DFT results

* amorphous In-Ga-Zn-O (In:Ga:Zn = 4:2:3), In atom (with a share of the trapped electrons; neighbours O at 2.05, 2.18, 2.25, 2.29 and 2.35 Å; nearest metal In at 2.99 Å; 1.94 Å from the defect) at an O vacancy (charge 0; the missing O was bonded to 3 In and 1 Zn; nearest metals In at 1.9 Å, In at 2.2 Å, Zn at 2.3 Å, In at 2.3 Å and Zn at 3.2 Å): LAK ΔSCF on r2SCAN geometries (remark: not checked against measurements; a learned potential made the glass; it may ionize in a larger cell) E_B(In 3d) − ⟨E_B(In 3d, defect-free film)⟩ -0.74 eV